{"compound": "TiPt2Al", "space_group": "P4/mmm", "system": "neutral Al vacancy, 32-atom cell", "method": "r²SCAN+SOC", "mean density of states in a window of roughly ±0.4 eV centred on E_F [states/eV per atom]": 0.622}
{"compound": "Pt2Ag", "space_group": "P3, #143", "system": "neutral Vac_Ag defect (next to 5 Ag and 7 Pt), 36-atom cell", "method": "hybrid DFT (HSE06)", "mean density of states in a window of roughly ±0.4 eV centred on E_F [states/eV per atom]": 0.569}
{"compound": "Hf10Pd5Pt", "space_group": "P4/mmm, #123", "system": "middle pair", "method": "DFT (PBEsol)", "mean density of states in a window of roughly ±0.4 eV centred on E_F [states/eV per atom]": 0.760, "defect pairing energy (negative when pairing is favourable) [eV]": 0.002}
{"compound": "Ta5V2C7", "space_group": "R-3m", "system": "N substituting for C (site 3 of 4), 4.76% N", "method": "DFT (r2SCAN)", "mean density of states in a window of roughly ±0.4 eV centred on E_F [states/eV per atom]": 0.380}
{"compound": "BaLaPd2As2", "space_group": "P-3m1, #164", "system": "neutral Vac_Ba defect, 24-atom cell", "method": "vdW-DF-cx", "mean density of states in a window of roughly ±0.4 eV centred on E_F [states/eV per atom]": 0.658}
{"compound": "CuCd6InO8", "space_group": "P-42m", "system": "Na substituting for Cd (site 3 of 3), 1 in 12", "method": "DFT (PBEsol)", "mean density of states in a window of roughly ±0.4 eV centred on E_F [states/eV per atom]": 0.292, "spin polarization near the Fermi level [%]": -49.03, "net magnetic moment of the simulation cell (spin only) [μ_B]": 1.34, "maximum local spin moment [μ_B]": 0.432}
{"compound": "TaFeAs", "space_group": "P-62m, #189", "method": "DFT (r2SCAN)", "remark": "doubtful: it relaxed to a cell whose proportions differ from the given one's by over 8%", "mean density of states in a window of roughly ±0.4 eV centred on E_F [states/eV per atom]": 0.476, "spin polarization near the Fermi level [%]": 15.04, "maximum local spin moment [μ_B]": 2.261}
{"compound": "YTaN2", "space_group": "R-3m, #166", "method": "HISS", "mean density of states in a window of roughly ±0.4 eV centred on E_F [states/eV per atom]": 0.264}
{"compound": "Ta2WN3", "space_group": "P3", "system": "neutral N vacancy, 36-atom cell", "method": "DFT (PBEsol)", "mean density of states in a window of roughly ±0.4 eV centred on E_F [states/eV per atom]": 0.341}
{"compound": "CuFeCoGe2", "space_group": "Pmma, #51", "method": "DFT (PBEsol)", "mean density of states in a window of roughly ±0.4 eV centred on E_F [states/eV per atom]": 0.662, "polycrystalline shear modulus in the Voigt-Reuss-Hill approximation [GPa]": 97.64, "isotropic Young's modulus in the Voigt–Reuss–Hill (VRH) scheme [GPa]": 250.2, "isotropic Poisson ratio (VRH)": 0.281, "polycrystalline longitudinal sound velocity [km/s]": 6.091, "aggregate shear-wave velocity V_S [km/s]": 3.360}
{"compound": "VMoMn4", "space_group": "F-43m, #216", "system": "neutral Va_Mo defect, 24-atom cell", "method": "hybrid DFT (HSE06)", "mean density of states in a window of roughly ±0.4 eV centred on E_F [states/eV per atom]": 0.813}
{"compound": "ordered W0.2Mo0.8Ge2", "space_group": "Fmmm, #69", "method": "DFT (LDA)", "mean density of states in a window of roughly ±0.4 eV centred on E_F [states/eV per atom]": 0.270}